First-principles data

[PBEsol] BaNbB4 in P6/mmm: bulk modulus = 172 GPa
[PET-OMat-S (machine-learned potential)] Ti3Pd2PtIn3 in P-62m, No. 189, +3.6% [0001] uniaxial strain: mean atomic volume = 18.3 Å³ per atom
[LDA] Ba3CaTe2Se2 in Ima2 (remark: doubtful: it includes the strain energy of another functional's geometry): formation energy from the elements = -1.85 eV/atom
[BEEF-vdW] Zn3CuO in Pm-3m (remark: without LO-TO splitting): highest phonon wavenumber at q = 0 (without LO–TO splitting) = 338 cm^-1
[LDA] K2BiSbO4 in C2, No. 5: calculated E_g^dir = 1.668 eV
[r2SCAN+D3(BJ)] Lu2OIBr in C2/m, No. 12: formation energy from the elements = -2.40 eV/atom
[EAM (force field)] Fe3Pt2Ni5 in P3m1, No. 156: wavenumber of the lowest-lying optical phonon at the Brillouin zone centre (negative if imaginary) = 26.65 cm^-1
[mBJ] zinc-blende beryllium sulfide, biaxially strained by +1.5% in the (111) plane: CBM effective mass = 0.41 m_0